Simulation summary

rhombohedral Pb4GeTe5(11-20) in R-3m, No. 166, film 6.7 angstroms in thickness by HLE16 => calculated E_g 0.20 eV
tetragonal Ti2VGe2(100) in P4/mbm, No. 127, film 9.8 angstroms in thickness by BEEF-vdW => calculated E_g 0.00 eV
rhombohedral Mg4Cu2Zn(0001) in R-3m, No. 166, film 14.1 angstroms in thickness by HSE06 => calculated E_g 0.00 eV
Ni2AuZn, (100) slab, ~8 Å thick, indexed on the ordered crystal's axes, outermost Au replaced by Cu by HSE12s => calculated E_g 0.00 eV
tetragonal HfPd2Ag(110) in P4/mmm, No. 123, film 4.8 angstroms in thickness by HSE06 => calculated E_g 0.00 eV
D0a NbNi3 by HSE06 => calculated E_g 0.00 eV
BaMo3Te3, (0001) slab, around 11 angstroms thick, outermost barium swapped out for strontium by HSE06 => calculated E_g 0.00 eV
In2AlPSbAs in Pm by r2SCAN+rVV10 => calculated E_g 0.30 eV